When PbS (Fm-3m) is measured, the formation enthalpy is -100 kJ/mol (298 K). Calculations on galena (PbS) [Fm-3m] with r2SCAN+rVV10 yield a formation enthalpy of -0.7 eV atom⁻¹. With r2SCAN meta-GGA, we obtain for monoclinic Ca$_2$Ir$_2$Pt$_7$B$_5$ [Cm] a formation enthalpy of -0.6 eV atom⁻¹. Experiment gives ZrS2 (P-3m1) a formation enthalpy of -135.3 kcal/mol (298 K). With DFT (PBE), we obtain for 1T-ZrS$_2$ [P$\bar{3}$m1] a formation enthalpy of -1.6 eV atom⁻¹. With DFT (PBE), we obtain for RhSbO4 [I41md] a net magnetization of 0.0 μB/atom. In experiments on HgS (P3121), the band gap is 2.0 eV (red form). With HSE06 hybrid DFT, we obtain for orthorhombic HgS [Pnma] a theoretical direct gap E$_g$^dir of 2.86 eV. With r2SCAN+U, we obtain for Ba3FeO4 [P63/m] a formation enthalpy of -2.5 eV atom⁻¹. As measured, MnI2 (P-3m1) has a density of 5 g/cm³. Calculations on orthorhombic MnI$_2$ [Pna2$_1$] with r2SCAN+U+rVV10 yield a ρ of 4.37 g/cm³. Calculations on Zn4Te3S [I-42m] with r2SCAN+rVV10 yield a net magnetization of 0.0 μB/atom. With r2SCAN meta-GGA, we obtain for rhombohedral LiTaNi$_2$Sb$_2$ [R3m] a volume per atom of 17 Å3/atom. Calculations on hexagonal Lu$_2$ScBi$_3$ [P6$_3$/mcm] with r2SCAN meta-GGA yield a ρ of 9.58 g/cm³, an energy relative to competing phases of 12 meV per atom, a cohesive energy (E$_{coh}$) of 4.13 eV atom⁻¹ and an electronic density of states at the Fermi level N(E$_F$) of 0.16 per eV per atom. Calculations on cubic CsSrH$_3$ [Pm$\bar{3}$m] (start: HSE06) with G0W0@HSE06 yield a lowest direct HSE06+G0W0 bandgap of 5.67 eV and an E$_g$^dir − E$_g$ (HSE06+G0W0) of 0.00 eV. With DFT (PBE), we obtain for Zr3FeB4 [Pmmm] a formation enthalpy of -0.8 eV atom⁻¹. With an optimally tuned hybrid (PBE-based), we obtain for avogadrite (KBF$_4$) [Pnma] a theoretical difference between the minimum direct gap and the fundamental gap with the optimally tuned hybrid functional of 0.04 eV, a tuned short-range exact-exchange admixture of 49.3 % and a ⟨r²⟩ − ⟨r⟩² of the Wannier function used for tuning of 1.20 Å². With PET-OMat, quasi-harmonic to first order, on a structure that the potential relaxed and DFT didn't, we obtain for hexagonal ScFeGe [P$\bar{6}$2m] an α$_L$ (directional avg., 300 K, ML potential) of 10.0 10⁻⁶/K, a mean α$_L$ (ML potential, 300–1000 K) of 10.6 10⁻⁶/K, an average Grüneisen parameter at 300 K from a machine-learning potential of 1.24, a thermal pressure coefficient αK_T at 300 K (MLIP) of 2.98 MPa/K, a lattice thermal expansion coefficient (1/a)(da/dT) at 300 K with an ML potential of 9.7 10⁻⁶/K and a linear thermal expansion coefficient along the b axis at 300 K from a machine-learned potential of 9.7 10⁻⁶/K. With HSE06 hybrid DFT, we obtain for K2PoO3 [P31m] a volume per atom of 20 Å3/atom. Calculations on CsTl4F5 [I4] with r2SCAN+rVV10 yield a volume per atom of 22 Å3/atom. With r2SCAN meta-GGA, we obtain for orthorhombic ordered Cs$_{0.5}$K$_{0.5}$FeS$_2$ [Cmc2$_1$] a ρ of 3.02 g/cm³, an energy relative to competing phases of 9 meV per atom and a cohesive energy (E$_{coh}$) of 3.89 eV atom⁻¹. Calculations on tetragonal Dy$_5$Pd$_2$Bi [I4/mcm] with DFT (PBE) (remark: 4f moments left out) yield a net magnetization of 0.0 μB/atom. Calculations on Ni2Pd3Au2O8 [P-1] with r2SCAN+U yield a volume per atom of 14 Å3/atom. Calculations on tetragonal KNa$_2$CuO$_2$ [I4mm] with r2SCAN+rVV10 yield a ρ of 3.03 g/cm³, an energy relative to competing phases of 6 meV per atom and a cohesive energy (E$_{coh}$) of 3.42 eV atom⁻¹. With r2SCAN meta-GGA, we obtain for tetragonal Y$_3$Ni$_2$BC$_4$ [I4mm] (treated as non-magnetic) a K$_0$ of 154 GPa. Calculations on monoclinic Ba$_3$Fe$_3$O$_7$ [C2/c] with r2SCAN meta-GGA yield a net magnetization of 0.0 μB/atom. Calculations on orthorhombic CeCuGa [Pnma] with r2SCAN meta-GGA yield a maximum local moment m$_{max}$ of 0.88 Bohr magnetons, a μ_0M_s of 0.00 T, a Fermi-level spin polarization magnitude of 0.0 % and a lowest energy among non-FM spin configurations, referenced to FM of 0.0 meV per magnetic atom. Calculations on monoclinic LiAc$_2$TaO$_6$ [P2$_1$/c] with DFT (PBEsol) yield a net magnetization of 0.0 μB/atom. With r2SCAN+U, we obtain for rhombohedral Li$_3$NiFe$_3$O$_8$ [R$\bar{3}$m] a ρ of 4.37 g/cm³ and an energy relative to competing phases of 40 meV per atom. Calculations on hexagonal NbFe$_6$Ge$_6$ [P6/mmm] with r2SCAN meta-GGA yield a net magnetization of 0.0 μB/atom. With HSE06 hybrid DFT, we obtain for monoclinic HgPdO$_2$ [C2/m] a volume per atom of 15 Å3/atom. With r2SCAN meta-GGA, we obtain for rhombohedral PtO$_2$ [R$\bar{3}$m] a net magnetization of 0.0 μB/atom. Calculations on trigonal Cs$_2$PbF$_6$ [P$\bar{3}$m1] with r2SCAN+rVV10 yield a ΔE$_{rxn}$ for hydrolytic decomposition yielding HF of -0.32 eV per H₂O. With DFT (PBE), we obtain for cubic MgNi$_2$Ga [Fm$\bar{3}$m] a G-modulus of 38 GPa and a Young's modulus E of 104 GPa. With r2SCAN+U+rVV10, we obtain for cubic Rb$_2$CrCl$_6$ [Fm$\bar{3}$m] a ρ of 3.12 g/cm³ and an energy relative to competing phases of 53 meV per atom. Measurements on Na2Si2O5 (natrosilite (β), P21/c) find a density of 2.51 g/cm³ (calculated from X-ray cell). Calculations on Na2Si2O5 [Ccc2] with r2SCAN meta-GGA yield a ρ of 2.45 g/cm³, an energy relative to competing phases of 17 meV per atom and a cohesive energy (E$_{coh}$) of 5.57 eV atom⁻¹.